Simulation summary

Ga$_2$AlN$_2$P (space group Imm2), +1.6% biaxial strain parallel to (001); PET-MAD-S 1.6 (machine-learned potential); energy relative to the unstrained structure: 4.178 meV atom⁻¹; mean in-plane stress (negative in compression): 2.931 GPa
MgAl$_2$O$_4$ spinel, uniaxial strain ∥ [111]: -4.5%; PET-OMat-S (machine-learned potential); energy relative to the unstrained structure: 21.34 meV atom⁻¹; σ (uniaxial, tension positive): -15.63 GPa
GaNbO4 (space group C2/m), +4.5% biaxial strain in the (010) plane; r2SCAN; energy relative to the unstrained structure: 40.39 meV atom⁻¹; mean in-plane stress (negative in compression): 9.951 GPa
Sc2AlGaN4 (space group C2/m), -1.2% biaxial strain in the (001) plane; r2SCAN; energy relative to the unstrained structure: 3.820 meV atom⁻¹; mean in-plane stress (negative in compression): -5.209 GPa